DFT results

## BaLaTe2 (R-3m, no. 166)
LDA results
ΔHf: -1.69 eV/atom

## Sr2MgSbAs (Cmc21, no. 36)
GGA-PBEsol results
ΔHf: -1.01 eV/atom

## TaMo2C3 (P-6m2, no. 187)
AM05 results
remark: doubtful: it includes the strain energy of another functional's geometry
ΔHf: -0.21 eV/atom

## Ba2SbZnN (P4/mmm, no. 123)
r²SCAN results
ΔHf: -0.37 eV/atom

## RbCsMgBr2Cl2 (I4mm, no. 107)
r²SCAN results
ΔHf: -2.16 eV/atom

## Sc6Co3In2Ga (Cmmm, no. 65)
optB88-vdW results
remark: doubtful: it includes the strain energy of another functional's geometry
ΔHf: -0.47 eV/atom

## NbWPd2 (Pmmm, no. 47)
OFR2 results
ΔHf: -0.11 eV/atom

## Zr2Al (I4/mcm, no. 140)
optB86b-vdW results
remark: doubtful: it includes the strain energy of another functional's geometry
ΔHf: -0.32 eV/atom

## ScPtP (F-43m, no. 216)
HSE results
ΔHf: -1.30 eV/atom

## Cu2HgPbSSe3 (Cm, no. 8)
r²SCAN results
ΔHf: -0.28 eV/atom

## Mn2FeCoAl8 (I4/mmm, no. 139)
SOGGA results
ΔHf: -0.32 eV/atom

## Ag2AlBTe4 (I-4, no. 82)
GGA-PBEsol results
ΔHf: -0.04 eV/atom

## MgHfZn (I4mm, no. 107)
r²SCAN results
ΔHf: -0.08 eV/atom

## Ca3Zn2P4 (C2/m, no. 12)
HSE results
ΔHf: -0.95 eV/atom

## Ca2AlTaO6 (Fm-3m)
LDA results
ΔHf: -3.57 eV/atom

## Ti3Ge (Pm-3m, no. 221)
PET-MAD-S 1.6 (machine-learned potential) results
ΔHf: -0.48 eV/atom